First-principles data

| Compound | Space group | Functional | Result |
|---|---|---|---|
| K2NaAsSeS3 | Cm | r2SCAN meta-GGA | G 9 GPa; Young modulus 22 GPa |
| Hf2BeB3 | Fmmm, No. 69 | Ziman's formula (on r2SCAN's electron-phonon coupling, with PBEsol's spin-orbit correction) | phonon-limited temperature coefficient of resistivity α (300 K) 0.486 % per K |